DFT results

PBEsol ΔSCF on r2SCAN+rVV10 geometries predicts that a C atom (in C4H13N2Si; bonded to 3 H and N; C-N 1.45 Å; one of 2 alike) of the adsorbed product of the step O-H* + SiH(NMe2)3 → O-SiH(NMe2)2* + HNMe2 on α-Al<sub>2</sub>O<sub>3</sub>(0001) chlorinated to 5.1 terminal Cl and 5.1 bridging OH per nm² (adsorbed at an areal density of 0.73/nm²) (remark: its lab check passed, but had no case like this; the product may have lower forms) has a C 1s core-level binding energy (CLBE, from the surface's pre-adsorption vacuum level, aligned to one measured peak) of 291.94 eV.